First-principles data

When Si-Si bond scission (Si cluster model: Si(SiH3)(OH)2-SiH3, etchant: HF + CH3COOH, solvent: water) (3 additional explicit water molecules, 1 M preassociated etchant, associative pathway) is calculated with ωB97M-V/SMD//B3LYP-D4 (remark: this method missed its lab check), the electronic energy of the reactant complex relative to the separated reactants is -43.8 kJ/mol, the electronic energy of the first transition state relative to the separated reactants (Si-F forms) is -24.6 kJ/mol, the electronic energy of the intermediate relative to the separated reactants (adduct) is -33.1 kJ/mol, the electronic energy of the second transition state relative to the separated reactants (Si-Si breaks and 2 H transfers) is 9.3 kJ/mol and the electronic energy of the product complex relative to the separated reactants is -174.6 kJ/mol.

We ran r²SCAN+rVV10 on orthorhombic antipolar Hf0.5Zr0.5O2 (space group No. 61, Pbca) containing scandium on 6.25% of its cation sites and charge-balancing oxygen vacancies on 1.56% of its O sites (Hf15Zr15Sc2O63 SQS supercell, one configuration, matched to the polar phase's (001) plane at +2% biaxial strain, own lowest-energy orientation) (remark: not checked against measurements) and found that its shortest edge of the pseudocubic cell is 4.939 Å, its middle edge of the pseudocubic cell is 5.141 Å and its longest edge of the pseudocubic cell is 5.346 Å.

We ran scalar-relativistic r²SCAN on the Ag + Ba system (two neutral atoms in free space) (head-on approach along the lowest potential curve found, at the stated c.m. energy) (remark: not checked against measurements) and found that its distance of closest approach (at 1 eV) is 2.162 Å, its distance of closest approach (at 3 eV) is 2.017 Å, its distance of closest approach (at 10 eV) is 1.771 Å, its distance of closest approach (at 30 eV) is 1.513 Å, its distance of closest approach (at 100 eV) is 1.229 Å and its distance of closest approach (at 300 eV) is 0.987 Å.

We ran transition-state theory on RPBE-D3(0) on r²SCAN+rVV10 geometries on one N2 molecule on free-standing graphene with a divacancy whose 4 rim atoms are replaced by O (remark: not checked against measurements; rough, by a factor of ten or more; no tunnelling) and found that its log10 of the rate of crossing the barrier through the sheet in s⁻¹ (per opening, from the gas at 1 bar, 25 °C) is -76.4 and its log10 of the rate of crossing the barrier through the sheet in s⁻¹ (per opening, from the gas at 1 bar, 400 °C) is -31.4.

When tetragonal P42/nmc Hf0.5Zr0.5O2 with Ga and Nb substituting 12.5% and 12.5% of the cations, respectively (no applied stress, one SQS realization with cell contents Hf12Zr12Ga4Nb4O64) is calculated with LDA (remark: the same calculation in r2SCAN+rVV10 missed its lab check; the tetragonal cell is distorted, and is tetragonal only on average), the mean static permittivity (at fixed strain) is 42.5, the lowest principal static permittivity (at fixed strain) is 19.1, the middle principal static permittivity (at fixed strain) is 39.9 and the highest principal static permittivity (at fixed strain) is 68.5.

When gaseous InMe2(NH2) (name: amidodimethylindium) is calculated with binary-encounter-Bethe (BEB) theory on Hartree-Fock orbitals with an ωB97M-V threshold (remark: not checked against measurements), the peak total electron-impact ionization cross section is 13.3 Å² and the electron energy at the peak of the ionization cross section is 74 eV.

When a perovskite SrHfO3 supercell of 8 formula units with 1 Hf replaced by Y and 1 H added interstitially (most favorable arrangement found, cell and ions relaxed, space group P1, referred to pseudo-cubic axes a ≤ b ≤ c) is calculated with PBEsol (remark: not checked against measurements; the cell is polar, so this may be a frozen ferroelectric's response; includes local shifts around the defects), the ionic polarization from formal charges is 1.9 μC/cm².

When the homogeneous gas-phase protolytic reaction between SiH2Cl2 and HCOOH producing SiH2ClOCHO and HCl is calculated with transition-state theory with Eckart tunneling on PBE0-D3(BJ)//ωB97X-D3(BJ) (remark: the same calculation in ωB97M-V missed its lab check on rates), the log10 of the rate constant in cm³ molecule⁻¹ s⁻¹ (100 °C, high-pressure limit) is -23.2, the log10 of the rate constant in cm³ molecule⁻¹ s⁻¹ (200 °C, high-pressure limit) is -21.4, the log10 of the rate constant in cm³ molecule⁻¹ s⁻¹ (300 °C, high-pressure limit) is -20.2 and the log10 of the rate constant in cm³ molecule⁻¹ s⁻¹ (400 °C, high-pressure limit) is -19.3.

When gaseous GaMe2(hfac) (name: (hexafluoroacetylacetonato)dimethylgallium) is calculated with binary-encounter-Bethe (BEB) theory on Hartree-Fock orbitals with an ωB97M-V threshold (remark: not checked against measurements), the peak total electron-impact ionization cross section is 22.8 Å² and the electron energy at the peak of the ionization cross section is 101 eV.

We ran r²SCAN+rVV10 on the reaction Si-Si + HF → Si-F + H-Si of one molecule with one Si-Si bond in a-SiOₓ (x = 1.5, Si44O66 model) (at one 2.33 Å bond picked for a low transition state, with the attacked Si bonded to 2 O and 2 Si, and the leaving Si to 2 O and 2 Si at angles of 101°, 111° and 122° to the bond, at the transition state) (remark: the glass is a bond-switching model; the highest of 2 saddles) and found that its Bader charge of the attacked Si is 1.91 e, its Bader charge of the leaving Si is 1.99 e, its Bader charge of the molecule's F is -0.76 e and its Bader charge of the transferred H is -0.48 e.

We ran transition-state theory on r²SCAN+rVV10 on the reaction SiH2* → SiH* + H* (decomposition of an adsorbed fragment; the group's H moves to a surface Si atom that is two bonds from its site) bridging the two atoms of one dimer (Si and Si) on otherwise adsorbate-free Si0.5Ge0.5(001) 2×1 surface, epitaxially strained to Si (−2.0%) (2.36 nm² slab cell) (remark: this method missed its lab check on barriers; one random arrangement of the alloy) and found that its log10 of the rate constant of crossing the barrier in s⁻¹ (400 °C) is 4.9, its log10 of the rate constant of crossing the barrier in s⁻¹ (600 °C) is 6.7, its log10 of the rate constant of crossing the barrier in s⁻¹ (800 °C) is 7.9 and its log10 of the rate constant of crossing the barrier in s⁻¹ (1000 °C) is 8.7.

We ran LAK ΔSCF on r²SCAN geometries on a Ga atom (neighbours O at 1.80, 1.84, 1.88 and 1.89 Å; nearest metal Ga at 2.71 Å) in glassy InGaZnO4 (undefected host, quenched structure no. 7) (remark: not checked against measurements; a learned potential made the glass) and found that its core-level Ga 2p binding-energy shift (relative to its element's mean in the defect-free film) is 0.64 eV.

We ran RPBE//rev-vdW-DF2 on the reaction N2O* → N2* + O* on Ir(111) and found that its energy of the transition state relative to the gas-phase reactant is 0.29 eV.

When the Ca + Ag system (two neutral atoms in free space) (classical trajectories on the repulsive branch of the lowest potential curve found, Ca impinging on stationary Ag, laboratory impact energy) is calculated with scalar-relativistic r²SCAN (remark: not checked against measurements), the nuclear stopping cross section (at 137 eV) is 220 eV Å², the nuclear stopping cross section (at 411 eV) is 404 eV Å², the nuclear stopping cross section (at 1372 eV) is 738 eV Å² and the nuclear stopping cross section (at 4115 eV) is 1110 eV Å².

We ran PBE0-D3(BJ)//ωB97X-D3(BJ) on the gas-phase electron-impact dissociative ionization FeF(CO)3 + e⁻ → F⁺ + Fe(CO)3 + 2e⁻ (remark: not checked against measurements; a ground state's spin is unsure) and found that its thermochemical threshold energy at 0 K is 21.77 eV.

We ran one-shot HSE06 on r²SCAN+rVV10 orbitals and geometries on an unsupported 6-cation-layer ZrO2 (001) slab cleaved from the tetragonal P42/nmc phase (indices w.r.t. 3.6×3.6×5.2 Å cell, 1×2 in-plane repeat, clean) (remark: not checked against measurements) and found that its surface energy (mean of both faces) is 1.27 J/m2, its energy relative to the bulk monoclinic (P21/c) phase is 437.7 meV per cation and its energy of the crystal that it was cut from relative to the bulk monoclinic (P21/c) phase is 96.6 meV per cation.

When the reaction O-H* + GeCl4 → O-GeCl3* + HCl on amorphous SiO2 with 4.1 OH per nm² (1.45 nm² cell) is calculated with ωB97M-V//r²SCAN+rVV10 with a CCSD(T) cluster correction (remark: not checked against measurements; one patch of a glass that a learned potential made; the slab has a lower form), the reaction energy (from the separated reactants to the adsorbed products) is -0.27 eV, the reaction energy (from the separated reactants to the separated products) is 0.03 eV and the desorption energy of the gaseous product is 0.29 eV.

When a single Si adatom on bare Si(100), with buckled dimers (p(2×2)) is calculated with PBEsol (remark: the same calculation in r2SCAN+rVV10 missed its lab check on barriers; probably depends on the cell's size), the hopping diffusion barrier in the easiest direction is 0.483 eV and the hopping diffusion barrier in the second easiest direction is 1.144 eV.

We ran CCSD(T)//PBE0-D3(BJ) on the gas-phase reaction Bi(OEt)3 + NH3 → Bi(NH2)(OEt)2 + EtOH (remark: not checked against measurements) and found that its reaction enthalpy at 298 K is 36.9 kJ/mol.

We ran r²SCAN+rVV10 on layered hexagonal (held flat) GaN with Gd on 8.33% of the cation sites (clamped to the wurtzite phase's (0001) plane at +2% biaxial strain, one quasi-random Ga44Gd4N48 cell) and found that its effective coordination number of Ga is 3.2, its mean bond length of Ga is 1.898 Å, its effective coordination number of Gd is 4.3, its mean bond length of Gd is 2.226 Å, its effective coordination number of N is 3.1 and its mean bond length of N is 1.903 Å.

When the H + Mg system (two neutral atoms in free space) (classical trajectories on the repulsive branch of the lowest potential curve found, H impinging on stationary Mg, laboratory impact energy) is calculated with scalar-relativistic r²SCAN (remark: not checked against measurements), the nuclear stopping cross section (at 104 eV) is 4.47 eV Å², the nuclear stopping cross section (at 312 eV) is 4.88 eV Å² and the nuclear stopping cross section (at 1041 eV) is 4.61 eV Å².

We ran HSE06+rVV10 on r²SCAN+rVV10 geometries on single Cr atom on freestanding 1T-HfSe2 monolayer with two Se vacancies at nearest sites on opposite faces (initial adsorption site, periodic layer of 46 atoms per supercell) (remark: the spin state depends on the k-mesh) and found that its highest filled level relative to the vacuum (on the atom's side) is -4.80 eV and its lowest empty level relative to the vacuum (on the atom's side) is -4.53 eV.

Experiment gives the (100) surface of Cu (Fm-3m) a surface energy of 1.7 J/m² (single crystal, (100) face, 300 K). We ran r²SCAN+rVV10 on rescaled PBEsol geometries on the (100) face of copper (Cu) [Fm-3m] (no reconstruction) (remark: not checked against measurements) and found that its surface energy is 1.99 J/m2.

When an Al monomer on bare RuAl(110) is calculated with rev-vdW-DF2, the distance to the nearest Ru atom (at its lowest site) is 2.41 Å, the height above the clean surface's outermost atom (at its lowest site) is 1.86 Å, the Bader charge (at its lowest site) is 0.94 e and the magnitude of its Hirshfeld spin moment (at its lowest site) is 0.00 μB.